Calculated properties

[DFT-r2SCAN] Na2KP3O9 (space group P-1): electron density-of-states effective mass = 0.52 m₀, electron effective density of states (Nc) at 300 K = 9.4e+18 cm⁻³, energy distance from the lowest conduction band to the next = 1.88 eV, effective hole mass = 4.8 m₀, hole density-of-states effective mass = 12 m₀, Nv at 300 K = 1e+21 cm⁻³
[DFT-r2SCAN] CsHSi2O5 (space group Pnma): splitting of the top two valence bands = 0.00 eV
[DFT-r2SCAN] La4ZnGaN (space group Cmcm): shortest La–N bond length = 2.57 Å, shortest La–Zn bond length = 2.95 Å, shortest La–Ga bond length = 2.99 Å
[DFT-r2SCAN] Zr2Ni3In5 (space group Cmc21): zirconium 4d occupation number per atom = 3.1, zirconium 4d band centre (filled states only, Fermi level at zero) = -2.02 eV, nickel 3d occupation number per atom = 8.9, nickel 3d band centre (filled states only, Fermi level at zero) = -1.87 eV, indium 5s occupation number per atom = 1.1, indium 5s band centre (filled states only, Fermi level at zero) = -6.12 eV
[DFT-r2SCAN] Al3Zn4AuLa2 (space group P-4m2): Drude plasma energy ħΩ_p = 4.59 eV, r.m.s. Fermi speed = 6.73 ×10⁵ m/s, resistivity–mean free path product (ρλ) = 16.4 ×10⁻¹⁶ Ω m², lowest plasma frequency ωp = 4.22 eV, largest intraband plasma frequency = 4.76 eV, electrical resistivity times electron mean free path (ρ·λ) for transport along the best axis = 14.7 ×10⁻¹⁶ Ω m²
[DFT-r2SCAN] Pd5Ge (space group C2/m): interband contribution to ε2 at 0.5 eV = 94, interband contribution to ε2 at 0.75 eV = 69, interband contribution to ε2 at 1 eV = 52, interband contribution to ε2 at 1.25 eV = 38, interband contribution to ε2 at 1.5 eV = 31, interband contribution to ε2 at 2 eV = 19
[DFT-r2SCAN] SnCoY (space group C2/m): Co-projected spin moment magnitude from a calculation with spin-orbit coupling = 0.67 μB
[DFT-r2SCAN] Ti4SiC2Sb (space group P-6m2): interband contribution to ε2 at 0.5 eV = 49, interband contribution to ε2 at 0.75 eV = 36, interband contribution to ε2 at 1 eV = 36, interband contribution to ε2 at 1.25 eV = 21, interband contribution to ε2 at 1.5 eV = 17, interband contribution to ε2 at 2 eV = 17